Simulation summary

At the r2SCAN+rVV10 level, a surface Al atom (bonded to 4 O, and to O of the adsorbate; 2.4 Å below the adsorbate-free surface's top heavy atom) beside reacted atomic O (turned into HO2 (with OH from the slab, on Al)) on amorphous Al2O3 with 7.2 OH per nm² (coverage 0.90 per nm²) (remark: one small patch, and a learned potential made the glass; the surface is metastable, as it has a lower form; other products may be lower) shows a distance from Al to its nearest bonded O neighbour of 1.86 angstrom, a largest bond length d(Al–O) of 1.95 angstrom and a r(Al_surf–O_ads) of 1.83 angstrom.